Computed values

PBEsol run on SrMg3Cu8 [P3m1], Mn substituting for Mg (next to 12 Cu and 4 Mg), 1 in 9 finished: mean density of states in a window of roughly ±0.4 eV centred on E_F = 0.387 states/eV per atom, spin polarization near the Fermi level = -11.80 %, total spin magnetic moment of the cell = 4.095 μB, maximum spin magnetic moment on a single atom = 3.905 μB
PBEsol run on FrTl2F7 [Cmmm] finished: theoretical maximum bandgap in the neighbourhood of the Fermi energy = 1.935 eV, theoretical occupied-unoccupied gap = 1.935 eV
r²SCAN run on PdAg15 [P-6m2] finished: lattice constant a = 5.788 Å, length of lattice vector c = 9.487 Å
PBEsol run on LaPtAuSi2 [P4/nmm] finished: lowest optical phonon frequency at Γ (imaginary shown as negative) = 65.41 cm-1
r²SCAN+rVV10 run on MgInAl [P4/nmm], (100) surface, 6.2 Å film finished: surface energy per unit area = 0.72 J/m^2
r²SCAN run on monoclinic Sn3Si13 [Cm, #8], substitutional arsenic impurity at the silicon site (site 5 of 13), 1 out of 26 (remark: doubtful) finished: energy of substitution = 0.48 eV
PBEsol run on orthorhombic Ni2Nb2GeSi [Pmc2_1, #26] finished: E_f = -0.69 eV/atom
WC run on monoclinic Si8CGe7 [Pm, #6] (remark: doubtful: it includes the strain energy of another functional's geometry) finished: E_f = 0.14 eV/atom
LAK run on alpha′-FeCo, neutral iron-on-cobalt antisite, 32-atom host supercell finished: mean density of states in a window of roughly ±0.4 eV centred on E_F = 0.290 states/eV per atom, spin polarization near the Fermi level = -14.05 %, total spin magnetic moment of the cell = 77.6 μB, maximum spin magnetic moment on a single atom = 3.089 μB
MACE-MPA-0+D3(BJ) (machine-learned potential) run on tetragonal scheelite VBiO4 finished: G_H = 49.34 GPa, isotropic Young's modulus in the Voigt–Reuss–Hill (VRH) scheme = 132.1 GPa, C11 = 204.6 GPa, C12 = 114.5 GPa, C13 = 98.61 GPa, C33 = 195.0 GPa
mTASK run on rhombohedral GaCrV2O6 [R3, #146] finished: maximum spin magnetic moment on a single atom = 3.007 μB
LDA run on Ti2AgCu3 [P3m1], (11-20) surface, 8.1 Å film (remark: doubtful: it includes the strain energy of another functional's geometry) finished: surface energy per unit area = 1.60 J/m^2
PET-OMAD-S (machine-learned potential) run on tetragonal BiSn2Pd9 [P4/mmm, #123] finished: G_H = 52.49 GPa, isotropic Young's modulus in the Voigt–Reuss–Hill (VRH) scheme = 141.4 GPa, C11 = 214.6 GPa, C12 = 125.1 GPa, C13 = 124.0 GPa, C33 = 209.3 GPa
OFR2 run on monoclinic Sc3AsTe [P2_1/m, #11], substitutional indium impurity at the scandium site (12-fold site), 1 out of 18 finished: mean density of states in a window of roughly ±0.4 eV centred on E_F = 0.740 states/eV per atom
HSE06 run on rhombohedral Hf2BTe [R-3m, #166], neutral boron vacancy, relative to the pure elements, supercell of 28 atoms (remark: doubtful: it includes the strain energy of another functional's geometry) finished: E_f = 2.53 eV
HSE06 run on triclinic CdZn11S2Se10 [P1, #1], closely spaced impurity pair finished: minimum Cd–Cd separation = 4.077 Å
r²SCAN run on monoclinic CuIr2La2 [C2/m, #12], neutral copper-on-iridium antisite, 30-atom host supercell finished: mean density of states in a window of roughly ±0.4 eV centred on E_F = 0.592 states/eV per atom
LDA run on RbCO2 [Pbam], (010) surface, 16.9 Å film (remark: doubtful) finished: E_vac − E_F = 4.11 eV
HISS run on orthorhombic In2AgAu2 [Pmmn, #59] finished: mean density of states in a window of roughly ±0.4 eV centred on E_F = 0.290 states/eV per atom
WC run on tetragonal AlAu3Mn2 [P4mm, #99], neutral aluminum vacancy, relative to the pure elements, supercell of 24 atoms (remark: doubtful: it includes the strain energy of another functional's geometry) finished: E_f = 1.40 eV
r²SCAN run on tetragonal Ni8Ge [I4/mmm, #139], substitutional copper impurity at the nickel site (next to 1 Ge and 11 Ni), 1 out of 24 finished: lattice constant a = 7.416 Å, length of lattice vector c = 3.526 Å, ⟨d_NN⟩ (dopant site, 12-fold coordination) = 2.486 Å, change in average atomic volume = 0.318 %
HSE06 run on Sr2CN2F2 [P-3m1], (11-20) surface, 8.0 Å film finished: E_vac − E_CBM = 0.98 eV
LDA run on rhombohedral NiFe3(0001) slab [R-3m, #166], 4.8 Å thick finished: E_vac − E_F = 3.99 eV
rMS-RPBEl run on SrAgAl6 [P4/mmm] finished: theoretical E_g = 0.00 eV